Simulation summary

rhombohedral Sr4IrS6 (R-3c, rhombohedral) by r2SCAN meta-GGA => reflectance at 589 nm 20.49 %, refractive index at 589 nm 2.651, extinction coefficient at 589 nm 0.091, refractive index at 193 nm 2.026, extinction coefficient at 193 nm 1.314
monoclinic Y8CoAu2 (C2/m, monoclinic) by DFT (PBEsol) => reflectance at 589 nm 53.67 %, refractive index at 589 nm 2.734, extinction coefficient at 589 nm 3.108, refractive index at 193 nm 1.192, extinction coefficient at 193 nm 1.733
tetragonal ordered SnSe0.5Te0.5 (I41/amd, tetragonal) by rSCAN => reflectance at 589 nm 69.25 %, refractive index at 589 nm 4.290, extinction coefficient at 589 nm 5.275, refractive index at 193 nm 1.301, extinction coefficient at 193 nm 1.431
trigonal HfZr2SiC4 (P3m1, trigonal), lutetium atom occupying a zirconium lattice site (site 2 of 2), 12.5% Lu-doped by DFT (PBEsol) => reflectance at 589 nm 40.93 %, refractive index at 589 nm 3.973, extinction coefficient at 589 nm 1.474, refractive index at 193 nm 1.885, extinction coefficient at 193 nm 2.244